First-principles data

CuFeCl4 (space group Cmcm, no. 63) by r2SCAN+rVV10 => formation energy -1.0 eV/atom
Y2TcO4 (space group Cmce) by r2SCAN+rVV10 => volume per atom 13 Å^3/atom